Computed values

| Crystal | Space group | Theory | Mean atomic volume [A^3/atom] |
|---|---|---|---|
| monoclinic Pb₆S₃SeTe₂ | C2/m | DFT (LDA) | 27.3 |